Calculated properties

Task: estimate the DFT-r2SCAN result for a neutral Hf monovacancy (V_Hf) in Hf3Ni2Si3 (Cmcm).
Answer: change in total supercell magnetisation on introducing a vacancy 0.00 Bohr magnetons